Crystal; Space group; Case; Method; CBM depth below vacuum [eV]
(101) antiferroelectric sodium cyanide surface; No. 59; top layer CN, then Na, from the bulk band edges; r2SCAN meta-GGA; 1.39
SrMgSbF; P4/nmm; (101) surface, ending in Sb over MgF, from the bulk band edges; HSE06 hybrid DFT; 3.44
AgCuIn2Se4; I-4; (001) surface, ending in half a plane of CuIn over 2 Se, from the bulk band edges; HSE06 hybrid DFT; 4.22
ZnScRhO4; Imma; (011) surface, ending in half a plane of Sc over Zn, from the bulk band edges; r2SCAN meta-GGA; 2.07